First-principles data

monoclinic HfO2 (P21/c, monoclinic), N–N defect pair (N_O–N_O), first O site 3-coordinate by Hf, mean 2.08 Å, second O site 3-coordinate by Hf, mean 2.08 Å, spin-only moments 1 μB (charge +3) and 2 μB (charge +2), charge +3 in a higher-lying local minimum by HSE06 + one-dimensional multiphonon theory (remark: it has rearranged away from the named sites; the spin is unsure; other routes probably dominate; such values missed their lab check badly, and real capture can be far faster) -> σn(T = 300 K) for direct multiphonon capture of an electron at a defect of charge +3 2.8e-24 cm², σn(T = 450 K) for direct multiphonon capture of an electron at a defect of charge +3 1.1e-22 cm², direct multiphonon electron capture coefficient at 300 K for the defect in charge state +3 2.7e-17 cm³/s, Ea of the electron capture cross section around 300 K, defect initially in charge state +3 0.20 eV
SiO2(101) (α-cristobalite, 4.9 single silanols/nm²), band of the torsion of OH bonded to Si (one mode per cell) at the reacting site after the step O-HfCl3* + glycol → O-HfCl2(OCH2CH2OH)* + HCl (earlier: HfCl4 binds at O-H and loses Cl as HCl), A_cell = 1.6 nm² by r2SCAN+rVV10 (remark: not checked against measurements; the product may have lower forms) -> IR band intensity per simulation cell (electric field along the surface normal) 2.5 km/mol